Computed values

At the GAM level, Mn₃Co₄Al (#65) (ε_biax = +2.25% in the (001) plane) shows a magnetization M of 1.77 μB per atom.
According to GGA-PBEsol, TiAl7 (Fm-3m) has a formation energy from the elements of -0.15 eV per atom.
At the PET-OMat-S+D3(BJ) (machine-learned potential) level, C₁₂H₁₂O₄ (#12) (under an applied pressure of 3 GPa) shows a minimum optical phonon frequency ω_min at the Γ point (imaginary modes negative) of -94.34 cm⁻¹.
According to PET-OMat-S (machine-learned potential), Hf₂Ir₂Co₂GaAl (#115) has a formation energy from the elements of -0.72 eV per atom.
According to GFN1-xTB (tight binding), Zr₄S₅Se₂Te (#156) (under an applied pressure of 8 GPa) (remark: doubtful: it relaxed to a cell whose proportions differ from the given one's by over 8%) has a mean atomic volume of 19.8 Å³/atom.
At the BLYP level, Y₂O (#164) (constrained to the Sc₂O lattice) shows a near-Fermi-level density of states (DOS, window half-width ≈ 0.2 eV) of 0.912 states/eV per atom and a mean Fermi velocity ⟨vF⟩ of 2.374 10⁵ m/s.
According to GGA-PBEsol, Sr6SbP5 (P31m) (on the lattice of Ca6SbP5) (remark: doubtful: the gap is so narrow that the bands may be inverted) has an electron effective mass of 0.29 mₑ.
At the LDA level, MnCo₂Al₃ (#139) shows a magnetization M of 0.23 μB per atom.